MoCl5 + CH3CH2I + H2 thermal ALD of Mo on an Mo(110) substrate, reactants dosed in the order listed (doses: 10 Pa for 2 s then 100 Pa for 10 s then 100 Pa for 10 s, with 5 s purges) was studied in a mean-field microkinetic model on rev-vdW-DF2 (worse than guessing on published processes) (remark: this model missed its lab check; no growth of Mo, with solid MoCl2 favoured; that may be false, as this functional puts deposition too far uphill), where its net Mo GPC at 100 °C equals 0.00 atoms/nm² and its net Mo GPC at 200 °C equals 0.00 atoms/nm².